Calculations on Mo(N(CH3)2)4 adsorbed on Mo(321) precovered with 10.8 O per nm² (1.67 nm² cell) with r2SCAN+rVV10//rev-vdW-DF2 (remark: the same calculation in rev-vdW-DF2 missed its lab check on clean surfaces; the layer rearranges into a higher form than its reference, and a lower one may exist; an adsorbed state may be short-lived) yield a change in adsorption energy relative to the clean surface (positive = weaker binding) of 1.30 eV.

With rev-vdW-DF2, we obtain for iodine atom on ruthenium (0001) at a Me-amd precoverage of 3.1 per nm² (1.59 nm² cell, Me-amd: N,N'-dimethylacetamidinate) (remark: this method missed its lab check on clean surfaces; the clean surface's cell may differ in width) a change in adsorption energy relative to the clean surface (positive = weaker binding) of 0.50 eV.

Calculations on CH3CH2OH(ads) on Ir(111) with an initial acetylacetonate coverage of 3.1 per nm² (1.61 nm² cell, acac: acetylacetonate) with r2SCAN+rVV10//rev-vdW-DF2 (remark: the same calculation in rev-vdW-DF2 missed its lab check on clean surfaces; the layer has a lower arrangement that the search missed; the search may have missed a lower arrangement of the layer; the clean surface's cell may differ in width) yield a change in adsorption energy relative to the clean surface (positive = weaker binding) of 0.27 eV.

Calculations on COOH(ads) on Rh(211) with an initial acetylacetonate coverage of 1.7 per nm² (1.78 nm² cell, acac: acetylacetonate) with RPBE//rev-vdW-DF2 (remark: the same calculation in rev-vdW-DF2 missed its lab check on clean surfaces; the clean surface's cell may differ in width) yield a change in adsorption energy relative to the clean surface (positive = weaker binding) of -0.19 eV.